| Formula | Symmetry | System | Functional | Remark | Result |
|---|---|---|---|---|---|
| missing O atom near the interface of amorphous Al2O3 with amorphous InGaZnO4 | - | site with 2 In and 2 Zn neighbors in amorphous InGaZnO4, 6.4 Å away from interface 1 | DFT-HSE06 | one site in one model | total spin magnetic moment (q = 0) 0.00 Bohr magnetons; minimum cross-vacancy Zn-In distance, q = 0 2.97 Å |
| Σ31 (651)[-111] symmetric tilt grain boundary in fcc Rh | - | - | LAK + Landauer transport | the same calculation in r2SCAN missed its lab check | resistance-area product 0.321 fΩ m²; mean electron reflectivity 42.9 %; Landauer conductance per unit area 1.336 ×10¹⁵ S/m² |
| gaseous TaF4(NHtBu)⁺ | - | doublet, cation of: (tert-butylamido)tetrafluorotantalum | ωB97X-D3(BJ) | the ion is at best metastable | largest F–Ta–N bond angle 135 ° |
| beta-gallium sesquioxide | C2/m | F at the O position (F_O), charge +1, on the O site with 3 Ga at 1.84 to 1.94 Å, atom: Ga with 3 O at 1.80 to 1.82 Å and 1 F at 1.93 Å, 1.9 Å from the defect | r2SCAN ΔSCF | such values missed their lab check, which had only other elements | Ga 2p BE shift referenced to the same crystallographic site in the pristine host 1.00 eV; Ga 2p XPS chemical shift vs. the mean of all gallium sites in the defect-free crystal 1.04 eV; initial-state component of the gallium 2p XPS chemical shift, referenced to the same crystallographic site in the defect-free host 0.91 eV; final-state term of the Ga 2p CLS (referenced to the equivalent site in the defect-free bulk) 0.09 eV |
| gaseous MoCl(CO)3 | - | name: tricarbonylchloromolybdenum | CCSD(T)//ωB97X-D3(BJ) | not checked against measurements | VIE 8.79 eV; adiabatic IP 8.37 eV; vertical electron affinity 3.14 eV; AEA 3.57 eV; VDE of the anion 3.89 eV |
| diamond cubic elemental silicon | - | interstitial Zn (Zn_i) diffusion, path: the lowest for long-range travel, charge 0 | DFT-HSE06 | the same calculation in r2SCAN missed its lab check | volume of migration, defined as +∂E_m/∂p 1.6 Å^3; rate of change of the diffusion barrier with equibiaxial tensile strain in the (001) plane -12 meV/%; minimum strain derivative of the migration barrier over orientations, uniaxial stress along [110] (tensile strain positive) -63 meV/%; highest change in migration barrier per unit tensile strain over all orientations, uniaxial stress along [110] 52 meV/% |
| amorphous SiO2 on amorphous InGaZnO4 | - | O atom (bonded to 3 Si at 1.76 to 1.81 Å; 4.7 Å from the defect's centre; 5.7 Å into the amorphous SiO2 from the interface) at an O vacancy (charge +2; 3.0 Å into the amorphous SiO2 from the interface) in a stack | HSE06 ΔSCF | atoms' shifts narrowly missed their lab check; one small model of the interface; includes a wider rearrangement of the stack; atoms move off their sites; not converged with the cell's size | O 1s core-level shift relative to the same atom in the defect-free structure 3.07 eV |
| zinc-blende InP | F-43m | V on In's site, neutral, 2 unpaired electrons, 1e20 defects/cm³ | r2SCAN + T-matrix and Boltzmann transport | this method missed its lab check; leaves out scattering by the defect's spin or reorientation | κ_L reduction at 300 K 47 %; additional thermal resistivity at 300 K 14 m K/kW |